AlCu2Pt (I-4m2, no. 119) | PBEsol | E_f: -0.49 eV/atom